calcium tantalum oxide Ca3Ta2O8 (space group C2/c) by r²SCAN => 5d-projected electron count per Ta site in the occupied bands 2.3, occupied Ta 5d band centre relative to the VBM -3.38 eV, 2p-projected electron count per O site in the occupied bands 5.1, occupied O 2p band centre relative to the VBM -1.94 eV
Cs3SbS4·H2O (space group P21/c) by r²SCAN+rVV10 => me* (3° from c*) 0.81 m_e, electron effective mass in a direction tilted 3 degrees from the a axis 1.3 m_e, electron effective mass along b 1.3 m_e